First-principles data

intermetallic MgZr2Sn [#123] by r2SCAN (remark: without LO-TO splitting) -> ω_max(Γ) 267 cm^-1
magnesium yttrium platinum germanide (MgYPtGe2) [#119] by r2SCAN (remark: without LO-TO splitting) -> ω_max(Γ) 315 cm^-1